DFT results

Q: What does r2SCAN meta-GGA give for the 11 O atoms (those within 4 Å of the defect) at an O vacancy (charge 0; the missing O was bonded to 3 In and 1 Zn; nearest metals In at 2.0 Å, In at 2.1 Å, In at 2.5 Å, Zn at 2.8 Å and In at 3.0 Å) in amorphous In-Zn oxide (In:Zn = 2:1) (remark: not checked against measurements; a learned potential made the glass; it may ionize in a larger cell)?
A: The mean O 1s binding energy shift in the initial-state approximation, relative to the same atoms without the defect is 0.03 eV.

Task: estimate the r2SCAN meta-GGA result for the 13 O atoms (those within 4 Å of the defect) at an O vacancy (charge 0; the missing O was bonded to 2 In and 2 Ga; nearest metals In at 2.0 Å, Ga at 2.0 Å, Ga at 2.4 Å, In at 2.9 Å and In at 3.4 Å) in amorphous In-Ga mixed oxide with a molar In-to-Ga ratio of 1:1 (remark: not checked against measurements; a learned potential made the glass).
Answer: mean O 1s binding energy shift in the initial-state approximation, relative to the same atoms without the defect 0.16 eV